DFT results

tetragonal Mn<sub>3</sub>Al (No. 139) was studied in r2SCAN, where its modulus of elasticity in shear equals 71 GPa and its Young's modulus equals 173 GPa.
orthorhombic LaCu<sub>4</sub>Al<sub>6</sub> (No. 55) was studied in r2SCAN, where its modulus of elasticity in shear equals 54 GPa and its Young's modulus equals 137 GPa.
Within r2SCAN, monoclinic Hf<sub>4</sub>Co<sub>2</sub>In<sub>3</sub>Ga<sub>2</sub> (No. 12) is found to have a modulus of elasticity in shear of 45 GPa and a Young's modulus of 119 GPa.
Within r2SCAN, tetragonal Na<sub>2</sub>LiRhH<sub>4</sub> (No. 139) is found to have a modulus of elasticity in shear of 26 GPa and a Young's modulus of 65 GPa.